Calculated properties

amorphous GaZnO_x (Ga/Zn = 2/1), O atom (neighbours Ga at 1.82 Å (which has 4 O), Ga at 1.91 Å (4 O), Ga at 1.92 Å (4 O); 1.72 Å from the defect) at an O vacancy (charge +2; the missing O was bonded to 2 Ga and 1 Zn; nearest metals Ga at 1.8 Å, Zn at 2.3 Å, Ga at 2.4 Å, Ga at 3.1 Å and Ga at 3.1 Å), 1 eV broadening, energy scale calibrated to ZnO's measured peak by r²SCAN with a full core hole (remark: not checked against measurements; a learned potential made the glass) -> absorption cross-section at the only O K-edge peak 1.67 Mb
In-Ga-Zn oxide (amorphous, 2:2:1 metal atomic ratio), O atom (neighbours Zn at 1.99 Å (which has 4 O), In at 2.12 Å (5 O), In at 2.21 Å (5 O), In at 2.25 Å (6 O)), defect-free, quenched sample 5, 1 eV broadening, energy scale calibrated to ZnO's measured peak by r²SCAN with a full core hole (remark: not checked against measurements; a learned potential made the glass) -> oxygen K-edge photoabsorption cross section at peak 1 of 3 0.98 Mb, absolute height of the 2nd of 3 peaks in the oxygen K-edge absorption spectrum 1.22 Mb, O K-edge absorption cross section at the 3rd of 3 peaks 0.51 Mb
a-InGaZnO4 model prepared by cooling at 3 K/ps, O atom (neighbours Zn at 2.06 Å (which has 4 O), In at 2.11 Å (6 O), In at 2.23 Å (6 O), In at 2.29 Å (6 O)), defect-free, quenched sample 8, 1 eV broadening, energy scale calibrated to ZnO's measured peak by r²SCAN with a full core hole (remark: not checked against measurements; a learned potential made the glass) -> oxygen K-edge photoabsorption cross section at peak 1 of 4 1.08 Mb, absolute height of the 2nd of 4 peaks in the oxygen K-edge absorption spectrum 0.71 Mb, O K-edge absorption cross section at the 3rd of 4 peaks 0.74 Mb, peak absorption cross section σ_peak at the oxygen K edge (4th peak out of 4) 0.37 Mb
In-Ga-Zn oxide (amorphous, 2:3:1 metal atomic ratio), O atom (neighbours Zn at 1.92 Å (which has 4 O), Ga at 1.95 Å (4 O), In at 2.19 Å (5 O), In at 2.46 Å (6 O); 2.85 Å from the defect) at an O vacancy (charge 0; the missing O was bonded to 1 In and 2 Ga; nearest metals Ga at 1.6 Å, In at 1.7 Å, Ga at 2.2 Å, Zn at 2.9 Å and In at 3.1 Å), 1 eV broadening, energy scale calibrated to ZnO's measured peak by r²SCAN with a full core hole (remark: not checked against measurements; a learned potential made the glass) -> oxygen K-edge photoabsorption cross section at peak 1 of 3 1.27 Mb, absolute height of the 2nd of 3 peaks in the oxygen K-edge absorption spectrum 0.89 Mb, O K-edge absorption cross section at the 3rd of 3 peaks 0.67 Mb
amorphous InZnO_x (In/Zn = 5/1), O atom (neighbours In at 2.16 Å (which has 5 O), In at 2.21 Å (6 O), In at 2.27 Å (6 O), In at 2.29 Å (6 O)), defect-free, quenched sample 4, 1 eV broadening, energy scale calibrated to ZnO's measured peak by r²SCAN with a full core hole (remark: not checked against measurements; a learned potential made the glass) -> oxygen K-edge photoabsorption cross section at peak 1 of 3 1.11 Mb, absolute height of the 2nd of 3 peaks in the oxygen K-edge absorption spectrum 0.74 Mb, O K-edge absorption cross section at the 3rd of 3 peaks 0.36 Mb
amorphous InZnO_x (In/Zn = 1/2), O atom (neighbours Zn at 1.96 Å (which has 4 O), Zn at 1.99 Å (4 O), In at 2.20 Å (5 O), In at 2.26 Å (6 O)), defect-free, quenched sample 2, 1 eV broadening, energy scale calibrated to ZnO's measured peak by r²SCAN with half a core hole (remark: not checked against measurements; a learned potential made the glass) -> oxygen K-edge photoabsorption cross section at peak 1 of 4 0.94 Mb, absolute height of the 2nd of 4 peaks in the oxygen K-edge absorption spectrum 0.97 Mb, O K-edge absorption cross section at the 3rd of 4 peaks 0.68 Mb, peak absorption cross section σ_peak at the oxygen K edge (4th peak out of 4) 0.49 Mb
In-Ga-Zn oxide (amorphous, 3:2:1 metal atomic ratio), O atom (of a hydroxyl; neighbours Ga at 2.05 Å (which has 6 O), In at 2.26 Å (5 O), In at 2.54 Å (5 O); H at 0.984 Å; 0.98 Å from the defect) at interstitial H (charge +1; as a hydroxyl; nearest metals Ga at 2.4 Å, In at 2.6 Å, Zn at 2.6 Å, Ga at 2.8 Å and In at 3.1 Å), 1 eV broadening, energy scale calibrated to ZnO's measured peak by r²SCAN with half a core hole (remark: not checked against measurements; a learned potential made the glass) -> absorption cross-section at the only O K-edge peak 1.53 Mb
amorphous GaZnO_x (Ga/Zn = 5/1), O atom (neighbours Ga at 1.87 Å (which has 4 O), Ga at 1.92 Å (4 O), Ga at 1.92 Å (4 O); 2.08 Å from the defect) at an O vacancy (charge +2; the missing O was bonded to 4 Ga; nearest metals Ga at 2.0 Å, Ga at 2.1 Å, Ga at 2.3 Å, Ga at 2.4 Å and Ga at 3.6 Å), 1 eV broadening, energy scale calibrated to ZnO's measured peak by r²SCAN with a full core hole (remark: not checked against measurements; a learned potential made the glass) -> absorption cross-section at the only O K-edge peak 1.54 Mb
amorphous InZnO_x (In/Zn = 1/5), O atom (neighbours Zn at 1.93 Å (which has 4 O), Zn at 2.00 Å (4 O), In at 2.10 Å (5 O), Zn at 2.16 Å (5 O); 2.53 Å from the defect) at an O vacancy (charge +2; the missing O was bonded to 3 In and 2 Zn; nearest metals In at 2.5 Å, In at 2.5 Å, Zn at 2.5 Å, In at 2.6 Å and Zn at 2.7 Å), 1 eV broadening, energy scale calibrated to ZnO's measured peak by r²SCAN with a full core hole (remark: not checked against measurements; a learned potential made the glass) -> oxygen K-edge photoabsorption cross section at peak 1 of 2 1.00 Mb, absolute height of the 2nd of 2 peaks in the oxygen K-edge absorption spectrum 1.01 Mb
In-Ga-Zn oxide (amorphous, 1:2:1 metal atomic ratio), O atom (neighbours Ga at 1.84 Å (which has 4 O), Zn at 2.01 Å (4 O), In at 2.11 Å (6 O), In at 2.59 Å (7 O)), defect-free, quenched sample 7, 1 eV broadening, energy scale calibrated to ZnO's measured peak by r²SCAN with a full core hole (remark: not checked against measurements; a learned potential made the glass) -> oxygen K-edge photoabsorption cross section at peak 1 of 2 1.18 Mb, absolute height of the 2nd of 2 peaks in the oxygen K-edge absorption spectrum 1.00 Mb
amorphous GaZnO_x (Ga/Zn = 1/1), O atom (neighbours Ga at 1.85 Å (which has 4 O), Ga at 1.86 Å (4 O), Zn at 2.10 Å (3 O); 3.36 Å from the defect) at an O vacancy (charge 0; the missing O was bonded to 2 Ga and 1 Zn; nearest metals Ga at 1.6 Å, Zn at 1.7 Å, Ga at 2.8 Å, Zn at 3.0 Å and Ga at 3.2 Å), 1 eV broadening, energy scale calibrated to ZnO's measured peak by LAK with a full core hole on r²SCAN geometries (remark: not checked against measurements; a learned potential made the glass) -> oxygen K-edge photoabsorption cross section at peak 1 of 2 1.08 Mb, absolute height of the 2nd of 2 peaks in the oxygen K-edge absorption spectrum 0.44 Mb
In-Ga-Zn oxide (amorphous, 2:1:2 metal atomic ratio), O atom (neighbours Zn at 1.97 Å (which has 4 O), In at 2.04 Å (6 O), In at 2.09 Å (5 O)), defect-free, quenched sample 6, 1 eV broadening, energy scale calibrated to ZnO's measured peak by r²SCAN with half a core hole (remark: not checked against measurements; a learned potential made the glass) -> oxygen K-edge photoabsorption cross section at peak 1 of 2 1.00 Mb, absolute height of the 2nd of 2 peaks in the oxygen K-edge absorption spectrum 1.01 Mb